ωB97X-D3(BJ) gives gaseous GaH(OtBu)⁻ (singlet, anion of: (tert-butoxo)hydridogallium) a Ga–H distance (center to ligand) of 1.745 Å, a Ga–O interatomic distance of 1.918 Å and an angle H-Ga-O of 98 deg.

rev-vdW-DF2//r2SCAN+rVV10 gives the reaction aniline → NHPh* + H* (by N-H scission) on bare Ru(0001) (1.01 nm² cell) (remark: r2SCAN+rVV10 missed its lab check on barriers) an E<sub>a</sub> from the adsorbed state of 0.91 eV and a ΔE‡ relative to the separated reactants of -2.12 eV.

DFT-r2SCAN predicts that an O atom (bonded to 2 In and 2 Zn; 3.43 Å from the defect) at interstitial H (charge -1; as a hydroxyl; nearest metals Ga at 2.4 Å, In at 2.6 Å, In at 2.7 Å, Zn at 3.3 Å and In at 3.6 Å) in amorphous 3:1:2 indium-gallium-zinc oxide (remark: not checked against measurements; a learned potential made the glass; it may ionize in a larger cell; metals trap two of the electrons, and in HSE06 such forms are almost never as stable as charge +1; without the cell's charged background, about 0.2 eV higher per unit of positive charge; with the core hole its sign may differ) has an initial-state O 1s core-level binding energy shift relative to the O average in the defect-free film of 0.04 eV and an initial-state O 1s core-level shift (CLS) from the same atom's binding energy in the pristine structure of 0.05 eV.

r2SCAN with semicore states gives an O atom (bonded to 1 Ga and 2 Zn at 1.80 to 1.96 Å) in InGaZnO<sub>4</sub> (amorphous, low density, 4.75 g/cm³) (pristine, quenched model 2) (remark: such values missed their lab check; a learned potential made the glass) a C_Q(¹⁷O) of 4.45 MHz.

r2SCAN+rVV10 predicts that a slab model of the monoclinic ZrO<sub>2</sub> (001) surface (P21/c, free-standing, 6 cation layers) (peroxo groups on both surfaces from 1 additional O per 27 Å² on each) (remark: not checked against measurements) has a mean bond length of peroxide O bound to 2 cations (at the surface) of 2.21 Å and a mean Bader charge of peroxide O bound to 2 cations (at the surface) of -0.68 e.

RPBE + harmonic transition-state theory on rescaled rev-vdW-DF2 geometries and vibrations predicts that inward diffusion of N at the W(110) surface (1.8 N atoms/nm², from its most stable site on the surface to that up to 2.15 Å deep) has a log₁₀(k/s⁻¹) at 200 °C of -17.0, a log₁₀(k/s⁻¹) at 300 °C of -11.8 and a log₁₀(k/s⁻¹) at 400 °C of -8.2.

r2SCAN+rVV10 predicts that wurtzite GaN with Ca on 16.7% of the cation sites and Si on 16.7% of the cation sites ((0001) film at +2% biaxial strain, one quasi-random Ga32Ca8Si8N48 cell) (remark: not checked against measurements) has an ε<sub>11</sub>^S (static, ⊥ c) of 11.56 and a static dielectric constant along c at fixed strain of 11.85.

DFT-HSE06 gives LaAuGe (lanthanum gold germanide) [P6<sub>3</sub>mc] (at the r2SCAN equilibrium geometry) a v<sub>F</sub> (Fermi-surface average) of 4.98 ×10⁵ m/s.

DFT-PBEsol gives MgO (magnesium oxide) [Fm-3m] (under (111)[-1-12] shear, all other stress components relaxed) (remark: past the first instability in r2SCAN) a shear stress (true) at 17.5% applied shear strain of 14.2 GPa, a shear stress (true) at 21% applied shear strain of 15.3 GPa, a shear stress (true) at 24.5% applied shear strain of 15.9 GPa, a shear stress (true) at 28% applied shear strain of 16.0 GPa, a shear stress (true) at 31.5% applied shear strain of 15.7 GPa and a shear stress (true) at 35% applied shear strain of 15.1 GPa.

RPBE on rescaled PBEsol geometries gives an unsupported 1-nm-thick nanosheet with (110) faces, made of intermetallic CoAl [Pm-3m] (5 monolayers) (remark: this method missed its lab check on elements' work functions) a workfunction ϕ of 4.72 eV.

RPBE//r2SCAN+rVV10 predicts that the etch step (*O)3Si(OH) + HCl(g) → (*O)3SiCl + H2O(g) (HCl replacing OH) on amorphous SiO2 with 4.1 OH per nm² (at a site where one Si atom starts bonded to O at 1.60, O at 1.63, O at 1.64, O at 1.64 Å, 1.45 nm² cell) (remark: not checked against measurements; one patch of a glass that a learned potential made; one site of one small amorphous model; the surface is metastable, as it has a lower form) has a ΔE<sub>ads</sub> before reaction (negative if bound) of -0.03 eV, a reaction energy ΔE = E(separated products) − E(separated reactants) of 0.17 eV, a ΔE (separated reactants → separated products, best site) of 0.12 eV, a reaction energy before product desorption, relative to the separated reactants of 0.65 eV and an E<sub>des</sub>(product) of -0.47 eV.

binary-encounter-Bethe (BEB) theory on Hartree-Fock orbitals with an ωB97M-V threshold predicts that gaseous GeH2(NMe2) (name: (dimethylamido)dihydridogermanium) (remark: not checked against measurements) has a Maxwellian EII rate coefficient at kT_e = 2 eV of 6.3e-16 m³/s, a Maxwellian EII rate coefficient at kT_e = 3 eV of 3.6e-15 m³/s, a Maxwellian EII rate coefficient at kT_e = 5 eV of 1.9e-14 m³/s and a Maxwellian EII rate coefficient at kT_e = 10 eV of 8.9e-14 m³/s.

r2SCAN+rVV10//rev-vdW-DF2 gives the reaction Mo((CH3)3CN)2(N(CH3)2)2* → Mo((CH3)3CN)2(N(CH3)2)* + N(CH3)2* on Mo(110) precovered with 3.4 C2H5 per nm² (lateral cell area: 1.75 nm²) (remark: the same calculation in rev-vdW-DF2 missed its lab check on clean surfaces' barriers; the layer rearranges into a higher form than its reference, and a lower one may exist; the barrier may be too high, as the path starts above the reactants' lowest state) a barrier height from the adsorbed reactant to the transition state of 0.59 eV.

rev-vdW-DF2 predicts that Mo(HCl)N/β-Mo<sub>2</sub>N(001) (mixed Mo/N termination) (remark: some starts fell apart, so it may be short-lived) has a shortest adsorbate-surface Mo-Mo bond length of 2.43 Å, a minimum adsorbate–surface Mo–N distance of 2.65 Å, a minimum adsorbate–surface N–Mo distance of 2.10 Å, an intra-adsorbate Mo–Cl bond length of 2.52 Å, an intra-adsorbate Cl–H bond length of 1.31 Å and an intra-adsorbate Mo–N bond length of 1.83 Å.

RPBE predicts that Si at the Σ5 (310)[001] symmetric tilt grain boundary in fcc Cu (one solute atom per 0.81 nm²) (remark: the same calculation in r2SCAN missed its lab check) has an E<sub>seg</sub> at the most favorable segregation site, relative to a substitutional site in bulk Cu (negative if bound) of -0.31 eV.

r2SCAN+rVV10 gives a Si dangling bond back-bonded to three O atoms near the SiO<sub>2</sub>/Si(110) interface (4.3 Å into the amorphous SiO2 from interface 2, total charge 0, reaction: Si• + H2 → Si-H + H) (remark: one path at one site in one model; the products have a lower arrangement; the same calculation in HSE06 missed its lab check) an E<sub>TS</sub> − E<sub>FS</sub> of 0.05 eV.